Calculated properties

With r2SCAN+rVV10, we obtain for S-site P (site 1 of 2) in monoclinic tungsten sulfoselenide (C2/m, No. 12) (1 in 8) (remark: doubtful: it includes the strain energy of another functional's geometry) a ΔE_sub of 1.9 eV. Calculations on monoclinic ordered SnS₀.₆Se₁.₄ (Cm, No. 8) with PET-OMAD-S+D3(BJ) (machine-learned potential) yield a formation energy per atom of -0.4 eV/atom.